First-principles data

Calculations on Al2 Cu2 Se5 Zn1 (Cm) with r²SCAN yield a hole mass (harmonic mean over directions) of 0.684 m_e.

Calculations on Si2 Ti1 Zr1 (Pmn2₁) with HSE yield a density of states within about 0.2 eV of the Fermi level of 0.204 states/eV per atom.

With SOGGA11, we obtain for zincblende BeSe a theoretical smallest direct gap of 4.301 eV. As measured, it has a smallest direct gap of 5.5 eV (zincblende, direct gap at zone centre).

Calculations on Hf1 N3 Ti1 V1 (P3m1) (-0.8% equibiaxial strain in (0001)) with HSE yield a theoretical band gap of 0.00 eV.